DFT results

Within hybrid DFT (HSE06), AlAsIn3P3 (Pmm2, orthorhombic) is found to have an energy above competing phases of 21 meV/atom.
Within r²SCAN, of the electrons alone, I2Pb (C2/m, monoclinic) is found to have a refractive index of 2.501 and a birefringence of 0.218. Experiment gives I2Pb (P-3m1) a refractive index of 2.7.